Calculated properties

r²SCAN predicts that a Ga atom (bonded to 5 O; 3.08 Å from the defect) at an O vacancy (charge 0; the missing O was bonded to 3 In and 1 Zn; nearest metals In at 1.4 Å, In at 2.0 Å, In at 2.7 Å, Zn at 2.7 Å and Ga at 3.1 Å) in amorphous InGaZnO4 quenched at 3 K/ps (remark: not checked against measurements; a learned potential made the glass; it may ionize in a larger cell; with the core hole its sign may differ) has a Ga 1s BE shift (initial state only) vs. mean Ga BE of the defect-free film of -0.09 eV and a change in the atom's initial-state Ga 1s binding energy on introducing the defect of -0.10 eV.